First-principles data

PBE predicts that substitutional W on the Mo site (site 2 of 2) in monoclinic C5Hf2Mo2Nb2 (Cm) (16.7% W) has a D(E) averaged from about 0.4 eV below to about 0.4 eV above EF of 0.347 states/eV per atom.